ZnHgCd$_2$Se$_4$ [Cm] / SOGGA11 / directional harmonic mean hole mass ⟨1/m$_h$*⟩⁻¹ 0.322 m₀